Q: What does r2SCAN with half a core hole give for an O atom (neighbours Ga at 1.80 Å (which has 4 O), Zn at 1.94 Å (4 O), In at 2.09 Å (5 O)) in amorphous phase of In-Ga-Zn-O with 1:4:1 cation stoichiometry (defect-free, quenched sample 5, 1 eV broadening, energy scale calibrated to ZnO's measured peak) (remark: not checked against measurements; a learned potential made the glass)?
A: The oxygen K-edge photoabsorption cross section at peak 1 of 2 is 1.08 Mb and the O K-edge XAS intensity at the top of peak 2 of 2 (as a cross section) is 0.94 Mb.

Q: What does r2SCAN with a full core hole give for an O atom (neighbours Zn at 1.95 Å (which has 4 O), Zn at 2.03 Å (4 O), Zn at 2.16 Å (4 O), In at 2.25 Å (6 O)) in indium zinc oxide (amorphous, 1 In per 5 Zn) (defect-free, quenched sample 3, 1 eV broadening, energy scale calibrated to ZnO's measured peak) (remark: not checked against measurements; a learned potential made the glass)?
A: The oxygen K-edge photoabsorption cross section at peak 1 of 3 is 1.13 Mb, the O K-edge XAS intensity at the top of peak 2 of 3 (as a cross section) is 0.94 Mb and the O K-edge absorption cross section at the 3rd of 3 peaks is 0.42 Mb.

Task: estimate the r2SCAN with a full core hole result for an O atom (neighbours Zn at 1.91 Å (which has 4 O), In at 2.10 Å (5 O), Zn at 2.14 Å (5 O), In at 2.31 Å (5 O)) in a-InGaZnO4 (cooling rate 270 K/ps) (defect-free, quenched sample 7, 1 eV broadening, energy scale calibrated to ZnO's measured peak) (remark: not checked against measurements; a learned potential made the glass).
Answer: oxygen K-edge photoabsorption cross section at peak 1 of 2 1.00 Mb and O K-edge XAS intensity at the top of peak 2 of 2 (as a cross section) 0.74 Mb

Task: estimate the r2SCAN with half a core hole result for an O atom (neighbours Ga at 1.84 Å (which has 4 O), Ga at 1.86 Å (4 O), Ga at 1.94 Å (3 O); 3.18 Å from the defect) at an O vacancy (charge 0; the missing O was bonded to 2 Ga and 1 Zn; nearest metals Zn at 1.6 Å, Ga at 1.6 Å, Ga at 2.7 Å, Zn at 3.7 Å and Ga at 3.7 Å) in amorphous Ga-Zn oxide (Ga:Zn = 1:1) (1 eV broadening, energy scale calibrated to ZnO's measured peak) (remark: not checked against measurements; a learned potential made the glass).
Answer: oxygen K-edge photoabsorption cross section at peak 1 of 2 1.24 Mb and O K-edge XAS intensity at the top of peak 2 of 2 (as a cross section) 0.51 Mb

Q: What does LAK with a full core hole on r2SCAN geometries give for an O atom (of a hydroxyl; neighbours Zn at 1.91 Å (which has 4 O), Zn at 1.95 Å (4 O), Zn at 2.07 Å (4 O); H at 1.017 Å; 1.02 Å from the defect) at interstitial H (charge +1; as a hydroxyl; nearest metals Zn at 2.2 Å, Zn at 2.4 Å, Zn at 2.5 Å, Ga at 2.7 Å and Zn at 2.9 Å) in gallium zinc oxide (amorphous, 2 Ga per 1 Zn) (1 eV broadening, energy scale calibrated to ZnO's measured peak) (remark: not checked against measurements; a learned potential made the glass)?
A: The oxygen K-edge photoabsorption cross section at peak 1 of 2 is 1.42 Mb and the O K-edge XAS intensity at the top of peak 2 of 2 (as a cross section) is 0.46 Mb.

Task: estimate the r2SCAN with half a core hole result for an O atom (neighbours Ga at 1.86 Å (which has 4 O), Ga at 1.86 Å (5 O), In at 2.25 Å (6 O)) in amorphous In-Ga-Zn oxide (In:Ga:Zn = 1:2:1) (defect-free, quenched sample 7, 1 eV broadening, energy scale calibrated to ZnO's measured peak) (remark: not checked against measurements; a learned potential made the glass).
Answer: oxygen K-edge photoabsorption cross section at peak 1 of 3 0.97 Mb, O K-edge XAS intensity at the top of peak 2 of 3 (as a cross section) 1.18 Mb and O K-edge absorption cross section at the 3rd of 3 peaks 0.42 Mb

Task: estimate the r2SCAN with a full core hole result for the mean spectrum of 8 random O atoms in amorphous phase of In-Ga-Zn-O with 2:1:2 cation stoichiometry (defect-free, quenched sample 7, 1 eV broadening, energy scale calibrated to ZnO's measured peak) (remark: not checked against measurements; a learned potential made the glass).
Answer: oxygen K-edge photoabsorption cross section at peak 1 of 2 0.91 Mb and O K-edge XAS intensity at the top of peak 2 of 2 (as a cross section) 0.83 Mb

Q: What does LAK with a full core hole on r2SCAN geometries give for the mean spectrum of 8 random O atoms in amorphous phase of In-Ga-Zn-O with 3:2:1 cation stoichiometry (defect-free, quenched sample 5, 1 eV broadening, energy scale calibrated to ZnO's measured peak) (remark: not checked against measurements; a learned potential made the glass)?
A: The σ_abs at the only O K-edge peak is 0.93 Mb.

Q: What does r2SCAN with a full core hole give for an O atom (neighbours Zn at 1.94 Å (which has 5 O), In at 2.17 Å (6 O), In at 2.18 Å (6 O), In at 2.38 Å (6 O)) in amorphous phase of In-Ga-Zn-O with 10:1:1 cation stoichiometry (defect-free, quenched sample 5, 1 eV broadening, energy scale calibrated to ZnO's measured peak) (remark: not checked against measurements; a learned potential made the glass)?
A: The oxygen K-edge photoabsorption cross section at peak 1 of 3 is 0.92 Mb, the O K-edge XAS intensity at the top of peak 2 of 3 (as a cross section) is 1.03 Mb and the O K-edge absorption cross section at the 3rd of 3 peaks is 0.74 Mb.

Task: estimate the LAK with a full core hole on r2SCAN geometries result for an O atom (neighbours Ga at 1.93 Å (which has 6 O), Ga at 2.02 Å (5 O), In at 2.22 Å (6 O), In at 2.23 Å (6 O); 3.0 Å from the defect) at an O vacancy (charge +2; the missing O was bonded to 2 In and 1 Ga; nearest metals Ga at 2.0 Å, In at 2.2 Å, In at 2.6 Å, In at 3.0 Å and Ga at 3.4 Å) in indium gallium oxide (amorphous, 2 In per 1 Ga) (1 eV broadening, energy scale calibrated to ZnO's measured peak) (remark: not checked against measurements; a learned potential made the glass).
Answer: oxygen K-edge photoabsorption cross section at peak 1 of 3 0.73 Mb, O K-edge XAS intensity at the top of peak 2 of 3 (as a cross section) 0.75 Mb and O K-edge absorption cross section at the 3rd of 3 peaks 1.08 Mb

Q: What does LAK with a full core hole on r2SCAN geometries give for an O atom (neighbours Zn at 1.92 Å (which has 4 O), Zn at 1.96 Å (4 O), In at 2.05 Å (5 O), In at 2.40 Å (6 O)) in indium zinc oxide (amorphous, 1 In per 2 Zn) (defect-free, quenched sample 7, 1 eV broadening, energy scale calibrated to ZnO's measured peak) (remark: not checked against measurements; a learned potential made the glass)?
A: The oxygen K-edge photoabsorption cross section at peak 1 of 3 is 0.90 Mb, the O K-edge XAS intensity at the top of peak 2 of 3 (as a cross section) is 0.77 Mb and the O K-edge absorption cross section at the 3rd of 3 peaks is 0.51 Mb.

Task: estimate the r2SCAN with a full core hole result for an O atom (neighbours Ga at 1.79 Å (which has 4 O), Ga at 1.86 Å (4 O), Ga at 2.02 Å (5 O)) in amorphous phase of In-Ga-Zn-O with 1:3:2 cation stoichiometry (defect-free, quenched sample 6, 1 eV broadening, energy scale calibrated to ZnO's measured peak) (remark: not checked against measurements; a learned potential made the glass).
Answer: oxygen K-edge photoabsorption cross section at peak 1 of 2 1.44 Mb and O K-edge XAS intensity at the top of peak 2 of 2 (as a cross section) 0.71 Mb

Task: estimate the LAK with a full core hole on r2SCAN geometries result for an O atom (neighbours Ga at 1.80 Å (which has 4 O), Ga at 1.96 Å (5 O), Ga at 1.98 Å (5 O)) in amorphous Ga2O3 (defect-free, quenched sample 7, rearranged to a lower form, 1 eV broadening, energy scale calibrated to ZnO's measured peak) (remark: not checked against measurements; a learned potential made the glass).
Answer: oxygen K-edge photoabsorption cross section at peak 1 of 2 1.36 Mb and O K-edge XAS intensity at the top of peak 2 of 2 (as a cross section) 0.58 Mb

Q: What does r2SCAN with a full core hole give for an O atom (neighbours Ga at 1.84 Å (which has 4 O), Ga at 1.87 Å (4 O), Ga at 1.97 Å (5 O); 3.14 Å from the defect) at an O vacancy (charge +2; the missing O was bonded to 3 Ga; nearest metals Ga at 1.5 Å, Ga at 2.0 Å, Ga at 2.8 Å, Ga at 3.0 Å and Ga at 3.4 Å) in amorphous Ga-Zn oxide (Ga:Zn = 5:1) (1 eV broadening, energy scale calibrated to ZnO's measured peak) (remark: not checked against measurements; a learned potential made the glass)?
A: The oxygen K-edge photoabsorption cross section at peak 1 of 3 is 1.15 Mb, the O K-edge XAS intensity at the top of peak 2 of 3 (as a cross section) is 0.96 Mb and the O K-edge absorption cross section at the 3rd of 3 peaks is 0.79 Mb.

Q: What does r2SCAN with half a core hole give for an O atom (neighbours In at 2.08 Å (which has 5 O), In at 2.14 Å (6 O), In at 2.21 Å (6 O), In at 2.30 Å (6 O)) in amorphous In-Zn oxide (In:Zn = 5:1) (defect-free, quenched sample 5, 1 eV broadening, energy scale calibrated to ZnO's measured peak) (remark: not checked against measurements; a learned potential made the glass)?
A: The oxygen K-edge photoabsorption cross section at peak 1 of 2 is 1.28 Mb and the O K-edge XAS intensity at the top of peak 2 of 2 (as a cross section) is 0.87 Mb.

Task: estimate the r2SCAN with half a core hole result for an O atom (neighbours Ga at 1.97 Å (which has 5 O), Zn at 1.97 Å (4 O), Zn at 1.99 Å (4 O), Zn at 2.08 Å (5 O)) in gallium zinc oxide (amorphous, 1 Ga per 2 Zn) (defect-free, quenched sample 3, 1 eV broadening, energy scale calibrated to ZnO's measured peak) (remark: not checked against measurements; a learned potential made the glass).
Answer: oxygen K-edge photoabsorption cross section at peak 1 of 4 1.34 Mb, O K-edge XAS intensity at the top of peak 2 of 4 (as a cross section) 1.20 Mb, O K-edge absorption cross section at the 3rd of 4 peaks 0.53 Mb and O K-edge absorption cross section at the 4th of 4 peaks 0.52 Mb

Q: What does LAK with a full core hole on r2SCAN geometries give for an O atom (neighbours Ga at 1.78 Å (which has 4 O), Ga at 1.86 Å (5 O); 2.41 Å from the defect) at an O vacancy (charge +2; the missing O was bonded to 3 Ga; nearest metals Ga at 1.9 Å, Ga at 2.2 Å, Ga at 2.8 Å, Ga at 3.0 Å and Ga at 3.3 Å) in indium gallium oxide (amorphous, 1 In per 5 Ga) (1 eV broadening, energy scale calibrated to ZnO's measured peak) (remark: not checked against measurements; a learned potential made the glass; includes a lasting rearrangement of the glass)?
A: The oxygen K-edge photoabsorption cross section at peak 1 of 4 is 1.04 Mb, the O K-edge XAS intensity at the top of peak 2 of 4 (as a cross section) is 0.94 Mb, the O K-edge absorption cross section at the 3rd of 4 peaks is 0.45 Mb and the O K-edge absorption cross section at the 4th of 4 peaks is 0.36 Mb.

Q: What does r2SCAN with half a core hole give for an O atom (neighbours Ga at 1.85 Å (which has 4 O), Ga at 1.90 Å (3 O), Ga at 1.93 Å (4 O); 2.2 Å from the defect) at an O vacancy (charge 0; the missing O was bonded to 4 Ga; nearest metals Ga at 1.8 Å, Ga at 2.1 Å, Ga at 2.3 Å, Ga at 2.3 Å and Ga at 3.2 Å) in indium gallium oxide (amorphous, 1 In per 2 Ga) (1 eV broadening, energy scale calibrated to ZnO's measured peak) (remark: not checked against measurements; a learned potential made the glass)?
A: The oxygen K-edge photoabsorption cross section at peak 1 of 2 is 1.38 Mb and the O K-edge XAS intensity at the top of peak 2 of 2 (as a cross section) is 0.83 Mb.

Q: What does LAK with a full core hole on r2SCAN geometries give for an O atom (neighbours In at 2.11 Å (which has 6 O), In at 2.14 Å (5 O), In at 2.15 Å (6 O), In at 2.25 Å (6 O)) in non-crystalline In2O3 (defect-free, quenched sample 6, 1 eV broadening, energy scale calibrated to ZnO's measured peak) (remark: not checked against measurements; a learned potential made the glass)?
A: The oxygen K-edge photoabsorption cross section at peak 1 of 2 is 1.29 Mb and the O K-edge XAS intensity at the top of peak 2 of 2 (as a cross section) is 0.65 Mb.

Task: estimate the r2SCAN with half a core hole result for an O atom (neighbours Ga at 1.82 Å (which has 4 O), Ga at 1.91 Å (5 O), In at 2.17 Å (6 O)) in amorphous In-Ga-Zn oxide (In:Ga:Zn = 2:3:1) (defect-free, quenched sample 6, 1 eV broadening, energy scale calibrated to ZnO's measured peak) (remark: not checked against measurements; a learned potential made the glass).
Answer: oxygen K-edge photoabsorption cross section at peak 1 of 2 0.85 Mb and O K-edge XAS intensity at the top of peak 2 of 2 (as a cross section) 1.24 Mb

Task: estimate the LAK with a full core hole on r2SCAN geometries result for an O atom (neighbours In at 2.02 Å (which has 5 O), In at 2.08 Å (5 O), In at 2.17 Å (6 O), In at 2.58 Å (6 O)) in amorphous In-Ga-Zn oxide (In:Ga:Zn = 5:1:6) (defect-free, quenched sample 6, 1 eV broadening, energy scale calibrated to ZnO's measured peak) (remark: not checked against measurements; a learned potential made the glass).
Answer: oxygen K-edge photoabsorption cross section at peak 1 of 2 0.80 Mb and O K-edge XAS intensity at the top of peak 2 of 2 (as a cross section) 0.79 Mb

Q: What does r2SCAN with a full core hole give for an O atom (neighbours Ga at 1.99 Å (which has 5 O), Ga at 2.02 Å (5 O), Zn at 2.12 Å (4 O), In at 2.25 Å (6 O)) in amorphous In-Ga-Zn oxide (In:Ga:Zn = 3:1:2) (defect-free, quenched sample 7, 1 eV broadening, energy scale calibrated to ZnO's measured peak) (remark: not checked against measurements; a learned potential made the glass)?
A: The oxygen K-edge photoabsorption cross section at peak 1 of 3 is 1.11 Mb, the O K-edge XAS intensity at the top of peak 2 of 3 (as a cross section) is 0.65 Mb and the O K-edge absorption cross section at the 3rd of 3 peaks is 0.49 Mb.

Q: What does r2SCAN with a full core hole give for an O atom (neighbours Zn at 1.82 Å (which has 4 O), Zn at 1.91 Å (4 O), In at 2.14 Å (6 O)) in amorphous phase of In-Ga-Zn-O with 1:1:2 cation stoichiometry (defect-free, quenched sample 8, 1 eV broadening, energy scale calibrated to ZnO's measured peak) (remark: not checked against measurements; a learned potential made the glass)?
A: The oxygen K-edge photoabsorption cross section at peak 1 of 6 is 0.87 Mb, the O K-edge XAS intensity at the top of peak 2 of 6 (as a cross section) is 0.79 Mb, the O K-edge absorption cross section at the 3rd of 6 peaks is 0.97 Mb, the O K-edge absorption cross section at the 4th of 6 peaks is 0.56 Mb, the O K-edge absorption cross section at the 5th of 6 peaks is 0.40 Mb and the O K-edge absorption cross section at the 6th of 6 peaks is 0.46 Mb.

Q: What does r2SCAN with a full core hole give for an O atom (of a hydroxyl; neighbours Ga at 1.89 Å (which has 4 O), Zn at 2.10 Å (5 O), Zn at 2.21 Å (4 O); H at 0.977 Å; 0.98 Å from the defect) at interstitial H (charge +1; as a hydroxyl; nearest metals Zn at 2.3 Å, Ga at 2.5 Å, Ga at 2.6 Å, Zn at 2.7 Å and Ga at 3.1 Å) in amorphous phase of In-Ga-Zn-O with 1:3:6 cation stoichiometry (1 eV broadening, energy scale calibrated to ZnO's measured peak) (remark: not checked against measurements; a learned potential made the glass)?
A: The σ_abs at the only O K-edge peak is 1.60 Mb.